## SnCd₄SSe₄ (space group R3m)
rev-vdW-DF2 results
cell volume per atom: 23.4 Å^3/atom